Computed values

## strontium iridium copper nitride Sr2IrCuN2 [Pmmm], cell parameters taken from Ca2IrCuN2
r2SCAN results
density of states within about 0.2 eV of the Fermi energy: 0.285 states/eV per atom

## Sc4PdNi2Cu intermetallic [R-3m], +1% (10-10) biaxial strain
r2SCAN results
density of states within about 0.2 eV of the Fermi energy: 0.625 states/eV per atom
ΔE vs. the undeformed cell: 1.890 meV per atom
average in-plane normal stress (+ tensile, − compressive): 1.756 GPa

## HfZr2S2Se4 [P3m1], +0.75% (0001) biaxial strain
r²SCAN+D3(BJ) results
lowest zone-center optical phonon frequency (negative if imaginary): 19.77 1/cm

## Ag8CuNi intermetallic [Cmmm]
PBEsol results
remark: doubtful: the k-mesh, or the interpolation on it, may be too coarse
a: 4.003 Å
unit cell dimension b: 19.36 Å
lattice parameter c: 3.993 Å